{"formula": "gaseous PCl3", "case": "name: phosphorus trichloride", "xc": "ωB97M-V//ωB97X-D3(BJ)", "vertical ionization energy [eV]": 10.42}
{"formula": "O vacancy that has trapped two H in amorphous InGaZnO₄", "xc": "HSE06", "remark": "a learned potential made the glass; not checked against measurements; a larger cell would probably lower r2SCAN's barrier at some sites", "standard deviation over sites of the lowest single-hop barrier (charge 0, from two H on metals to H2) [eV]": 0.17}
{"formula": "elemental silicon", "case": "carbon–platinum defect pair (Cᵢ–Pt_Si), charge +1, spin 1/2, about Cs symmetry, nucleus: Si with 4 Si at 2.34 to 2.36 Å, 3.19 Å from the atom with the most spin, mean of 2 alike", "xc": "HSE06", "remark": "the isotropic part lacks core polarization", "principal ²⁹Si hyperfine value (smallest in size) [MHz]": -31.3, "principal ²⁹Si hyperfine value (middle in size) [MHz]": -32.4, "principal ²⁹Si hyperfine value (largest in size) [MHz]": -45.1}
{"formula": "α-quartz silicon(IV) oxide", "case": "sulfur–gallium defect pair (S_O–Ga_Si), q = -1", "xc": "r2SCAN", "Bader charge of O (one atom 3.2 Å from the defect's centre) [e]": -1.63, "Bader charge of Si (one atom 3.4 Å from the defect's centre) [e]": 3.24, "Bader charge of O (one atom 3.5 Å from the defect's centre) [e]": -1.63, "Bader charge of O (one atom 3.7 Å from the defect's centre) [e]": -1.64, "Bader charge of Si (one atom 3.7 Å from the defect's centre) [e]": 3.24, "Bader charge of O (mean over 2 atoms 3.8 Å from the defect's centre) [e]": -1.64}
{"formula": "the gas-phase dissociative electron attachment e⁻ + WSF → WS + F⁻", "xc": "PBE0-D3(BJ)//ωB97X-D3(BJ)", "remark": "not checked against measurements; a ground state's spin is unsure", "thermochemical threshold energy at 0 K [eV]": 2.91}
{"formula": "CH₃F on bare CoSi₂(111) terminated by a Si-Co-Si trilayer", "case": "molecular adsorbate, areal density 0.91 nm⁻²", "xc": "vdW-DF2", "remark": "not checked against measurements", "adsorption energy (negative if bound) [eV]": -0.19}
{"formula": "a shorted capacitor of polar (Pca21) HfO2 (111) between Ir(111) electrodes", "case": "6 cation planes thick, fcc Ir strained to fit the film, abrupt single-domain model, polarization counted from cubic fluorite", "xc": "r²SCAN+rVV10", "remark": "not checked against measurements", "lower principal strain of the electrode to fit the film (positive if tensile) [%]": -1.3, "higher principal strain of the electrode to fit the film (positive if tensile) [%]": 1.3}
{"formula": "surface reaction CH₂CHCHCH₂(ads) + O(ads) → CH₂CHCCH₂(ads) + OH(ads) on Ir(111)", "xc": "harmonic transition-state theory on rev-vdW-DF2", "remark": "this method missed its lab check on barriers; a lower path, on which other bonds change too, may exist", "log10 of the forward rate constant in s⁻¹ (200 °C, per site at unit coverages)": -2.3, "log10 of the forward rate constant in s⁻¹ (300 °C, per site at unit coverages)": 0.4, "log10 of the forward rate constant in s⁻¹ (400 °C, per site at unit coverages)": 2.3, "log10 of the backward rate constant in s⁻¹ (300 °C, per site at unit coverages)": -0.7}
{"formula": "cubic scandium trialuminide", "sg": "Pm-3m, cubic", "case": "one Ar atom captured by the Sc monovacancy, nearest neighbors of Ar: 12 Al", "xc": "r2SCAN", "Bader charge of Ar [e]": -0.36, "Bader volume of Ar [Å³]": 17.0}
{"formula": "cubic carbon", "sg": "Fd-3m, cubic", "case": "substitutional palladium dopant (Pd_C), defect charge +1, spin moment 1 μ_B, phonon-electron scattering not included", "xc": "PBEsol (partly with r²SCAN force constants) + T-matrix and Boltzmann transport", "remark": "the same calculation in r2SCAN missed its lab check on dopants that give free carriers; leaves out scattering by the defect's spin or reorientation; rough, as its spin state depends on the k-points", "lattice thermal conductivity at 300 K (1e17 defects/cm³) [W/(m K)]": 2270, "lattice thermal conductivity at 300 K (1e18 defects/cm³) [W/(m K)]": 2040, "lattice thermal conductivity at 300 K (1e19 defects/cm³) [W/(m K)]": 1260, "lattice thermal conductivity at 300 K (1e20 defects/cm³) [W/(m K)]": 365}
{"formula": "cleavage of chlorine from surface-bound SiCl₂F₂, with SiClF₂ and Cl both staying adsorbed, on NiSi₂(111) terminated by silicon", "xc": "harmonic transition-state theory on optB88-vdW//rev-vdW-DF2", "remark": "the same calculation in rev-vdW-DF2 missed its lab check on barriers", "log10 of the forward rate constant in s⁻¹ (200 °C)": 5.8, "log10 of the forward rate constant in s⁻¹ (300 °C)": 6.9, "log10 of the forward rate constant in s⁻¹ (400 °C)": 7.7, "log10 of the backward rate constant in s⁻¹ (300 °C, per site at unit coverages)": -0.6, "log10 of the reaction probability per collision from the gas (300 °C)": -5.9}
{"formula": "gaseous AlMe2(OH)", "xc": "PBE0-D3(BJ)", "Al-C distance (centre to ligand) [Å]": 1.945, "Al-O distance (centre to ligand) [Å]": 1.705, "intrinsic atomic orbital charge on the central Al [e]": 1.29, "Bader charge on the central Al [e]": 2.36}